DFT results

compound; space group; case; method; result
Be2Si2P3Sb; C2; -; HSE06; "calculated density 3.283 g/cm3; mean NN distance 2.223 Å; lattice constant a 11.71 Å; b-axis length 5.272 Å; unit-cell edge length c 5.281 Å; lattice angle β of the conventional cell 116.3 °"
Cu2GeS3 (copper germanium sulphide); Imm2, no. 44; +2.4% uniaxial strain along [001]; r²SCAN; lowest optical-branch frequency at the BZ center (negative for an imaginary mode) 69.23 cm⁻¹